Computed values

r2SCAN+rVV10+SOC run on W7Ag (Cmmm), (010) surface, 6.6 Å film finished: WF = 4.9 eV
DFT-PBEsol run on Ni2Cu (C2/c, no. 15), (010) face, 8.6 Å slab finished: WF = 5.1 eV
DFT-PBEsol run on EuH2 (Pnma), (001) surface, 13.8 Å film finished: maximum site-projected spin moment = 6.617 μ_B
DFT-PBEsol run on ScMnFe4 (F-43m, no. 216), Mo-for-Fe substitution (Mo(Fe)), 25% Mo-doped finished: density of states within about 0.4 eV of the Fermi energy = 0.878 states/eV per atom, DOS spin polarization near EF = -10.88 %, total spin moment ms of the cell = 6.825 μ_B, maximum site-projected spin moment = 3.188 μ_B
PBEsol+D3 run on M-carbon (C) (C2/m, no. 12), neutral Li at an interstitial site (Li(i)), 32-atom supercell, referenced to the pure elements (remark: doubtful: it includes the strain energy of another functional's geometry) finished: E_form = 4.8 eV
DFT-PBEsol run on Ag5Cu (Amm2, no. 38) finished: Debye characteristic temperature from elastic data = 235.2 K
DFT-PBEsol run on SrNiSi2 (R-3m), (10-10) surface, 5.6 Å film (remark: doubtful) finished: density of states within about 0.2 eV of the Fermi energy = 0.416 states/eV per atom
PET-MAD-S 1.6 (machine-learned potential) run on Y6SbTe3S2 (C2/m, no. 12) finished: cell volume per atom = 27 Å^3/atom
HISS run on BaSr2Fe2O6 (I4/mmm, no. 139), (101) face, 3.8 Å slab (remark: not the ground state; doubtful: this k-mesh is coarse for a metal) finished: electron affinity χ = 1.8 eV
HSE12s run on Ag4ZnIn2 (C2/m, no. 12), (001) face, 14.6 Å slab (remark: doubtful: it includes the strain energy of another functional's geometry) finished: surface energy per unit area = 0.5 J m⁻²
DFT-PBEsol run on LaBi2Sb2 (Cmcm, no. 63), (100) face, 6.7 Å slab finished: calculated Eg = 0.0 eV
HISS+SOC run on Ga2Al2AsSb3 (Cm, no. 8), Bi-for-Sb substitution (Bi(Sb)) (site 4 of 6), on 1 of 18 sublattice sites finished: calculated maximum gap around the Fermi energy = 0.208 eV, calculated energy gap between occupied and unoccupied states = 0.208 eV
vdW-DF-cx run on K3Sb2 (C2/c), (110) surface, 12.9 Å film finished: WF = 2.0 eV
DFT (LDA) run on YTi2Ga2 (I4/mmm), (100) surface, 4.0 Å film (remark: doubtful: it includes the strain energy of another functional's geometry) finished: surface energy per unit area = 1.8 J m⁻²
hybrid DFT (HSE06) run on Hg2Zn2S3Se (Cm), I substituting for Se, 1 in 4 finished: substitutional energy = 1.4 eV
r2SCAN+D3(BJ) run on YNbSi (P4/nmm), (100) surface, 9.9 Å film finished: calculated Eg = 0.0 eV
hybrid DFT (HSE06) run on MnNiSn (P63/mmc, no. 194), (11-20) face, 8.6 Å slab finished: density of states within about 0.2 eV of the Fermi energy = 0.260 states/eV per atom, DOS spin polarization near EF = 1.39 %, maximum site-projected spin moment = 4.405 μ_B
DFT (r2SCAN) run on SrCa2Te3 (Immm, no. 71), (010) face, 12.8 Å slab finished: surface energy per unit area = 0.3 J m⁻²
r2SCAN+rVV10 run on CoCu2Al4 (C2/m), (001) surface, 8.0 Å film finished: calculated Eg = 0.0 eV
optB88-vdW run on Ir2In3, (0001) film, about 11 Å thick finished: WF = 4.6 eV
DFT-PBEsol run on BaPdZn2 (R3m, no. 160), (11-20) face, 8.8 Å slab finished: surface energy per unit area = 0.8 J m⁻²
HSE03 run on PtNi4Cu4 (I4/mmm, no. 139), (110) face, 10.7 Å slab finished: WF = 4.8 eV
DFT-PBEsol run on La2Pt4ZnGa3 (P-4m2, no. 115), neutral Pt vacancy defect (v(Pt)) (site 3 of 3), 30-atom supercell, referenced to the pure elements finished: E_form = 2.2 eV
LDA (VWN) run on MgNbRuAl (F-43m, no. 216), neutral antisite Mg on the Ru sublattice (Mg(Ru)), periodic cell with 32 atoms finished: calculated energy gap between occupied and unoccupied states = 0.000 eV